First-principles data

gaseous ZnHPh, name: hydrido(phenyl)zinc by r2SCAN-D4//ωB97X-D3(BJ) (remark: not checked against measurements) => vertical ionization potential 8.95 eV, adiabatic ionization energy 8.54 eV
gaseous InCpMe, name: (cyclopentadienyl)(methyl)indium by r2SCAN-D4//ωB97X-D3(BJ) (remark: not checked against measurements) => vertical ionization potential 6.57 eV, adiabatic ionization energy 5.98 eV, EA_v 0.90 eV, AEA (anion rearranges) 1.68 eV, vertical detachment energy of the rearranged anion 2.28 eV
gaseous MoCp2Br2, name: dibromobis(cyclopentadienyl)molybdenum by PBE0-D3(BJ)//ωB97X-D3(BJ) (remark: not checked against measurements) => vertical ionization potential 6.69 eV, adiabatic ionization energy 6.52 eV, EA_v 0.42 eV, adiabatic electron affinity for forming the anion as weakly bound fragments 1.77 eV, anion VDE (anion is a weakly bound complex of fragments) 3.22 eV
gaseous ZnH2, name: zinc dihydride by ωB97M-V//ωB97X-D3(BJ) (remark: not checked against measurements) => vertical ionization potential 10.88 eV, adiabatic ionization energy 10.63 eV
gaseous Mo(cod)(CO)2, name: dicarbonyl(1,5-cyclooctadiene)molybdenum by r2SCAN-D4//ωB97X-D3(BJ) (remark: not checked against measurements) => vertical ionization potential 6.59 eV, adiabatic ionization energy 6.43 eV, EA_v 0.92 eV, adiabatic electron affinity EA_ad 1.20 eV, VDE (anion) 1.47 eV
gaseous SiHFBr, name: bromofluorosilyl radical by PBE0-D3(BJ)//ωB97X-D3(BJ) (remark: not checked against measurements) => vertical ionization potential 9.14 eV, EA_v 1.29 eV, adiabatic electron affinity EA_ad 2.09 eV, VDE (anion) 2.76 eV
gaseous MoO2(NH2)2, name: diamidodioxomolybdenum by ωB97M-V//ωB97X-D3(BJ) (remark: not checked against measurements) => vertical ionization potential 9.83 eV, adiabatic ionization energy 9.57 eV, adiabatic electron affinity EA_ad 1.19 eV, VDE (anion) 2.36 eV
gaseous AsH2(SMe), name: (methanethiolato)arsine by B2GP-PLYP-D3(BJ)//ωB97X-D3(BJ) (remark: not checked against measurements) => vertical ionization potential 8.98 eV, adiabatic ionization energy 8.54 eV, adiabatic electron affinity EA_ad 0.06 eV, VDE (anion) 1.13 eV
gaseous WHF5, name: pentafluorohydridotungsten by PBE0-D3(BJ)//ωB97X-D3(BJ) (remark: not checked against measurements) => vertical ionization potential 12.75 eV, adiabatic ionization energy (rearranged cation) 8.96 eV, EA_v 2.11 eV, adiabatic electron affinity EA_ad 2.92 eV, VDE (anion) 3.61 eV
gaseous C2F5CN, name: pentafluoropropionitrile by ωB97M-V//ωB97X-D3(BJ) (remark: unsure, as CCSD(T) disagrees) => vertical ionization potential 13.68 eV
gaseous CrOF3, name: trifluorooxochromium by PBE0-D3(BJ)//ωB97X-D3(BJ) (remark: not checked against measurements; the double hybrid and the other functionals disagree) => vertical ionization potential 11.85 eV, adiabatic ionization energy 11.40 eV, EA_v 3.24 eV, adiabatic electron affinity EA_ad 3.87 eV, VDE (anion) 4.51 eV
gaseous Cd(OH)2, name: dihydroxocadmium by ωB97M-V//ωB97X-D3(BJ) (remark: not checked against measurements) => vertical ionization potential 10.75 eV, adiabatic ionization energy 10.35 eV, EA_v 0.04 eV, adiabatic electron affinity EA_ad 0.66 eV, VDE (anion) 1.53 eV
gaseous Ir(CO)2(NO), name: dicarbonyl(nitrosyl)iridium by r2SCAN-D4//ωB97X-D3(BJ) (remark: not checked against measurements) => vertical ionization potential 9.13 eV, adiabatic ionization energy 8.73 eV, EA_v 2.04 eV, adiabatic electron affinity EA_ad 2.33 eV, VDE (anion) 2.44 eV
gaseous GaMe2(NMe3), name: dimethyl(trimethylamine)gallium by ωB97M-V//ωB97X-D3(BJ) (remark: not checked against measurements) => vertical ionization potential 5.78 eV, adiabatic ionization energy 4.68 eV, adiabatic electron affinity EA_ad 0.48 eV, VDE (anion) 0.95 eV
gaseous Mo(allyl), name: (allyl)molybdenum by ωB97M-V//ωB97X-D3(BJ) (remark: not checked against measurements) => vertical ionization potential 6.49 eV, adiabatic ionization energy 5.93 eV, EA_v 0.49 eV
gaseous Ni(allyl)2, name: bis(allyl)nickel by B2GP-PLYP-D3(BJ)//ωB97X-D3(BJ) (remark: not checked against measurements; spin-contaminated) => vertical ionization potential 8.01 eV